Lu2V2O7 [P-1]
functional: r2SCAN+U
G: 44 GPa
E: 118 GPa

Ca2Sn3O8 [C2/m]
functional: HSE06 with spin-orbit coupling
theoretical E_gap: 4.32 eV

B32 LiIn
functional: r2SCAN+rVV10
bulk modulus B_0: 41 GPa
measured: bulk modulus = 39 GPa (NaTl type)

Ba3S4I2 [C2/c]
functional: diffusion Monte Carlo on cohesion (with LDA's fixed nodes)
diffusion Monte Carlo cohesive energy: 4.11 eV/atom

Pt2SnSb3 [P21]
functional: r2SCAN
bulk modulus B_0: 112 GPa

Li5AlCl8 [Cmmm]
functional: r2SCAN
G: 16 GPa
E: 41 GPa

GdCo2Ni2B [Cmm2], (111) face
functional: r2SCAN
surface energy σ: 2.05 J m⁻²

SrCu6As4 [I4/mmm]
functional: r2SCAN
V/N: 16.7 Å^3/atom